Q: What does r2SCAN meta-GGA give for the Mo_Ta defect in Aurivillius-phase SBT (Cmc21)?
A: The Q_Bader(Mo), q = +1 is 2.89 e, the Q_Bader(Mo), q = 0 is 2.66 e and the Q_Bader(Mo), q = -1 is 2.48 e.